Be2ZnCu3 (space group P-3m1) by WC (remark: doubtful: it includes the strain energy of another functional's geometry) -> enthalpy of mixing ΔH_mix from the Pm-3m end members BeCu and ZnCu 32.71 meV/atom